First-principles data

* Y3Co4Ga4 [I-43m]: r2SCAN + spin-orbit coupling magnetocrystalline anisotropy K 0.039 MJ/m³, magnetic anisotropy energy (MAE) 0.012 meV per magnetic atom
* Ni5Pd [Pmmn]: r2SCAN + spin-orbit coupling magnetocrystalline anisotropy K 0.071 MJ/m³, magnetic anisotropy energy (MAE) 0.0060 meV per magnetic atom
* NiVSe4 [P2/m]: r2SCAN + spin-orbit coupling magnetocrystalline anisotropy K 0.15 MJ/m³, magnetic anisotropy energy (MAE) 0.056 meV per magnetic atom
* Y3Co3Al [Cmcm]: r2SCAN + spin-orbit coupling magnetocrystalline anisotropy K 0.20 MJ/m³, magnetic anisotropy energy (MAE) 0.057 meV per magnetic atom, μ₀H_K 2.2 T, magnetic hardness parameter κ 2.18, BH_max limit 10 kJ/m³
* MoCrP [Pnma]: r2SCAN + spin-orbit coupling magnetocrystalline anisotropy K 1.74 MJ/m³, magnetic anisotropy energy (MAE) 0.42 meV per magnetic atom
* AgCrTe2 [R3m]: r2SCAN + spin-orbit coupling magnetocrystalline anisotropy K 0.13 MJ/m³, magnetic anisotropy energy (MAE) 0.084 meV per magnetic atom
* MnCo3 [Pmmn]: r2SCAN + spin-orbit coupling magnetocrystalline anisotropy K 0.24 MJ/m³, magnetic anisotropy energy (MAE) 0.017 meV per magnetic atom, μ₀H_K 0.26 T, magnetic hardness parameter κ 0.24, BH_max limit 417 kJ/m³
* HfNiRu2B [P4/mmm]: r2SCAN + spin-orbit coupling magnetocrystalline anisotropy K -0.086 MJ/m³, magnetic anisotropy energy (MAE) -0.012 meV per magnetic atom
* VMoPt6 [C2/m]: r2SCAN + spin-orbit coupling magnetocrystalline anisotropy K 0.50 MJ/m³, magnetic anisotropy energy (MAE) 0.38 meV per magnetic atom
* MnCo2AuN [P4/mmm]: r2SCAN + spin-orbit coupling magnetocrystalline anisotropy K 0.99 MJ/m³, magnetic anisotropy energy (MAE) 0.12 meV per magnetic atom, μ₀H_K 1.8 T, magnetic hardness parameter κ 0.81, BH_max limit 376 kJ/m³
* Co5NiAl6 [Cmmm]: r2SCAN + spin-orbit coupling magnetocrystalline anisotropy K 0.013 MJ/m³, magnetic anisotropy energy (MAE) 0.0022 meV per magnetic atom
* VOF [Pmn2_1]: r2SCAN + spin-orbit coupling magnetocrystalline anisotropy K 0.13 MJ/m³, magnetic anisotropy energy (MAE) 0.027 meV per magnetic atom
* Ti2MnNiIr2Ga2 [P-4m2]: r2SCAN + spin-orbit coupling magnetocrystalline anisotropy K 0.79 MJ/m³, magnetic anisotropy energy (MAE) 0.28 meV per magnetic atom, μ₀H_K 7.4 T, magnetic hardness parameter κ 3.71, BH_max limit 14 kJ/m³
* MnCoNi2 [I4/mmm]: r2SCAN + spin-orbit coupling magnetocrystalline anisotropy K 1.07 MJ/m³, magnetic anisotropy energy (MAE) 0.076 meV per magnetic atom, μ₀H_K 1.5 T, magnetic hardness parameter κ 0.66, BH_max limit 614 kJ/m³
* Fe13Co2 [C2/m]: r2SCAN + spin-orbit coupling magnetocrystalline anisotropy K 0.11 MJ/m³, magnetic anisotropy energy (MAE) 0.0081 meV per magnetic atom, μ₀H_K 0.11 T, magnetic hardness parameter κ 0.15, BH_max limit 215 kJ/m³
* Ti4FeRu3 [Pmmm]: r2SCAN + spin-orbit coupling magnetocrystalline anisotropy K 0.0090 MJ/m³, magnetic anisotropy energy (MAE) 0.0063 meV per magnetic atom